Calculated properties

formula, system, functional, result
vacancy-ordered double perovskite K2PtBr6, biaxially strained by +1.5% in the (001) plane, PW91, computed smallest direct gap 0.878 eV
barium monoferrite (BaFe2S4), biaxially strained by +0.8% in the (001) plane, DFT-PBE, magnetic moment 0.00 μB/atom